First-principles data

Compound & Space group & Functional & Bulk elastic modulus [GPa] \\
\hline
orthorhombic Sr4Zn3Ge & Pmm2, #25 & r²SCAN & 29 \\
tetragonal LaPdSn3 & I4mm, #107 & r²SCAN & 74 \\
orthorhombic Sc2AlSi & Amm2, #38 & r²SCAN & 89 \\
monoclinic CsGaS3 & P21/c, #14 & r²SCAN & 13 \\